Computed values

cassiterite (SnO$_{2}$), V$_{\mathrm{Sn}}$, q = -1, S = 1/2, approximately C1 symmetry; r2SCAN on HSE06 geometries (remark: the state is in doubt); N↑ − N↓ summed over all O atoms 1.01 electrons; N↑ − N↓ summed over all Sn atoms -0.01 electrons
anatase TiO2 [I41/amd], vacancy of Ti, charge 0, spin 1, about C1 symmetry; PBEsol on HSE06 geometries (remark: the state is in doubt); N↑ − N↓ summed over all O atoms 1.98 electrons; N↑ − N↓ summed over all Ti atoms 0.02 electrons
wurtzite ZnO [P63mc], vacancy of Zn, charge +1, spin 3/2, about C3v symmetry; r2SCAN on HSE06 geometries; N↑ − N↓ summed over all O atoms 2.75 electrons; N↑ − N↓ summed over all Zn atoms 0.25 electrons
α-quartz SiO2 [P3221], P on O's site, charge 0, spin 1/2, about C1 symmetry; PBEsol on HSE06 geometries; N↑ − N↓ summed over all O atoms 0.20 electrons; N↑ − N↓ summed over all P atoms 0.75 electrons; N↑ − N↓ summed over all Si atoms 0.05 electrons
ZrSiO4 [I41/amd], vacancy of O, charge -1, spin 1/2, about Cs symmetry; DD-PBE0 on HSE06 geometries; N↑ − N↓ summed over all O atoms 0.22 electrons; N↑ − N↓ summed over all Si atoms 0.04 electrons; N↑ − N↓ summed over all Zr atoms 0.74 electrons
monoclinic ZrO2 [P21/c], vacancy of O next to a vacancy of Zr, charge -1, spin 1/2, on the O site with 3 Zr at a mean 2.09 Å, about C1 symmetry; r2SCAN on HSE06 geometries (remark: this charge is never the stable one); N↑ − N↓ summed over all O atoms 1.03 electrons; N↑ − N↓ summed over all Zr atoms -0.03 electrons
antiferrodistortive SrTiO$_{3}$, V$_{\mathrm{Ti}}$, q = -1, S = 1/2, approximately C1 symmetry; PBEsol on HSE06 geometries (remark: this charge is never the stable one; the state is in doubt; some of the distortion may be the host's own); N↑ − N↓ summed over all O atoms 0.99 electrons; N↑ − N↓ summed over all Sr atoms 0.00 electrons; N↑ − N↓ summed over all Ti atoms 0.01 electrons
c-Si, S$_{\mathrm{Si}}$–O$_{\mathrm{i}}$ pair, q = +1, S = 1/2, approximately C1 symmetry; DD-PBE0 on HSE06 geometries; N↑ − N↓ summed over all O atoms 0.01 electrons; N↑ − N↓ summed over all S atoms 0.06 electrons; N↑ − N↓ summed over all Si atoms 0.94 electrons